First-principles data

Task: estimate the DFT (r2SCAN) result for Hf7ZrV6Fe6W4 (space group R3m).
Answer: E_form -0.09 eV per atom

Task: estimate the PET-MAD-S 1.6 (machine-learned potential) result for half-Heusler HfRhAs (space group F-43m).
Answer: E_form -1.07 eV per atom

Task: estimate the BEEF-vdW result for Y4PtZn2Al (space group R-3m) (remark: doubtful: it includes the strain energy of another functional's geometry).
Answer: E_form -0.62 eV per atom

Q: What does DFT (PBEsol) give for Ti4C3S (space group P6_3/mmc)?
A: The E_form is -1.15 eV per atom.

Q: What does PET-OMat-S (machine-learned potential) give for RuCoCu2Al5 (space group Imm2)?
A: The E_form is -0.07 eV per atom.

Task: estimate the MACE-MPA-0 (machine-learned potential) result for Ti8Ge4AlSnPb2 (space group C2/m).
Answer: E_form -0.19 eV per atom

Q: What does N12 give for La5GaSe4 (space group I4/m) (remark: doubtful: it includes the strain energy of another functional's geometry)?
A: The E_form is -1.65 eV per atom.

Q: What does PET-MAD-S 1.6 (machine-learned potential) give for Ca4Zn2Al (space group R-3m)?
A: The E_form is -0.19 eV per atom.

Task: estimate the vdW-DF-C09 result for Ni3PtO8 (space group P-3m1).
Answer: E_form -0.95 eV per atom

Task: estimate the DFT (PBEsol) result for LuGaB2O6 (space group R-3).
Answer: E_form -2.66 eV per atom

Q: What does PET-OMat-S (machine-learned potential) give for LaZrNi2Ge2 (space group P-3m1)?
A: The E_form is -0.77 eV per atom.

Task: estimate the DFT (r2SCAN) result for CaRuNiGa2 (space group I-4m2).
Answer: E_form -0.44 eV per atom

Task: estimate the PET-MAD-S 1.6 (machine-learned potential) result for LaAuAl (space group Imm2).
Answer: E_form -0.83 eV per atom

Task: estimate the optB88-vdW result for GaAl2As3 (space group Pmn2_1) (remark: doubtful: it includes the strain energy of another functional's geometry).
Answer: E_form -0.52 eV per atom

Q: What does vdW-DF-C09 give for a free-standing 2D crystal of Zr2TaS6 (space group C2/m) (number of layers: 1) (remark: doubtful: it includes the strain energy of another functional's geometry)?
A: The E_form is -1.51 eV per atom.

Q: What does hybrid DFT (HSE06) give for Si3Ge2Sn (space group I-4m2)?
A: The E_form is 0.07 eV per atom.